First-principles data

r²SCAN+rVV10 gives the (011) triclinic HgC4F6 surface [P-1] an E_surf of 0.13 J/m^2.
r²SCAN+rVV10 gives the (021) orthorhombic trifluoroiodomethane surface [Cmce] an E_surf of 0.10 J/m^2.
r2SCAN predicts that tetragonal dihafnium nitride [P4_2/mnm] has a cell volume per atom of 15.4 A^3/atom.
HSE06 predicts that Na3RuH7 [P42/mnm] has a ΔEf of -0.34 eV atom⁻¹.
r2SCAN gives tetragonal BeAg2SiS4 [I-4] a computed band gap Eg of 2.70 eV.
the bands' velocities (r²SCAN, with PBEsol's spin-orbit correction) predicts that hexagonal Hf6NiTe2 (hafnium nickel telluride) [P-62m] has a ħω_p (r2SCAN, incl. any SOC correction) of 2.95 eV.
r²SCAN+rVV10 predicts that Ca3AsN [Pnma] has a largest eigenvalue of κ_lat (r2SCAN, phonon BTE, T = 300 K) of 2.44 W m-1 K-1.
r2SCAN predicts that Ba2SmInSe5 [Cmc21] has an electronic contribution to the dielectric constant of 6.21.